First-principles data

| Formula | Symmetry | Functional | Result |
|---|---|---|---|
| IrRa₃LiO₆ | C2/c, No. 15 | r2SCAN | magnetic moment per atom 0.00 μB per atom |
| HfRhAu2 | Pmmn | r2SCAN | computed bandgap 0.00 eV |
| ordered ScHf₀.₅Zr₀.₅As₂ | P2/m, No. 10 | r2SCAN | unscreened intraband plasma energy 4.88 eV; minimum Drude plasma frequency over polarization directions 4.60 eV; lowest bulk plasmon energy 18.36 eV; solar absorptance α_s (opaque) 54 %; VLT (10 nm film) 39 %; bandwidth of hyperbolic dispersion 0.00 eV |
| AuAg₆Ba₁₂ | R3̄, No. 148 | r2SCAN | V_zz(Ag) -5.36 ×10²¹ V/m²; Ag quadrupolar asymmetry parameter η_Q 0.25 |
| AuRb₃I₂ | Immm, No. 71 | r2SCAN+rVV10 | V_zz(I) 1.14 ×10²¹ V/m²; I quadrupolar asymmetry parameter η_Q 0.17; magnitude of e²qQ/h at the I site 19.0 MHz; highest zero-field quadrupole resonance frequency of the I nuclei 5.66 MHz |
| Pd₄CoSc₅ | P4/mmm, No. 123 | r2SCAN | Sc 3d partial density of states at the Fermi level per eV per Sc atom 0.55; Co 3d partial density of states at the Fermi level per eV per Co atom 0.22; Pd 4d partial density of states at the Fermi level per eV per Pd atom 0.17 |
| Sc5HfN6 | C2/m | r2SCAN | stiffness matrix element C46 -5.0 GPa |
| ZrSc₂F₁₁ | Ibam, No. 72 | r2SCAN | magnitude of e²qQ/h at the Zr site 28.6 MHz; highest zero-field quadrupole resonance frequency of the Zr nuclei 8.27 MHz |
| Sc₃Y | P6̄m2, No. 187 | r2SCAN | D(E_F) 0.78 per eV per atom |
| Ir₇Si | Fm3̄m, No. 225 | r2SCAN | unscreened intraband plasma energy 7.32 eV; lowest bulk plasmon energy 15.76 eV; LSPR quality factor −ε′/ε″ (λ = 633 nm) 0.25; solar absorptance α_s (opaque) 29 %; VLT (10 nm film) 11 %; mean ε2 over 800–2500 nm (interband only, no Drude term) 49 |
| LaSbTe | Pnma, No. 62 | HSE06 | computed bandgap 0.43 eV |
| La₂NBr₂F | Ibam, No. 72 | r2SCAN | mean net atomic charge of La from Bader analysis 2.01 e; mean net atomic charge of N from Bader analysis -1.65 e; mean net atomic charge of Br from Bader analysis -0.76 e; mean net atomic charge of F from Bader analysis -0.84 e |
| PdHg₂TlF₈ | P1̄, No. 2 | r2SCAN | effective mass of electrons 10.00 m0 |
| Sn₂PbBaSe₄ | P2/m, No. 10 | r2SCAN+rVV10 shifted to the HSE06 gap | computed absorption onset relative to the band gap 0.26 eV; photon energy at which the direct absorption coefficient reaches 10 μm⁻¹ 1.71 eV; optical absorption coefficient for vertical transitions at a wavelength of 589 nm 29 per μm; photovoltaic efficiency limit of a 0.5 μm film from direct optical transitions 21.0 % |
| HfRhSr₂O₆ | C2/m, No. 12 | r2SCAN | plasma energy 1.85 eV; rms band velocity at the Fermi level 2.12 ×10⁵ m/s; ρλ 32.0 ×10⁻¹⁶ Ω m²; minimum plasma frequency 1.81 eV; maximum plasma frequency 1.89 eV; ρ × λ (best axis) 31.2 ×10⁻¹⁶ Ω m² |
| Pb₉Cl₂O₈F₁₆ | R3̄, No. 148 | r2SCAN+rVV10 | bulk modulus B 47.1 GPa |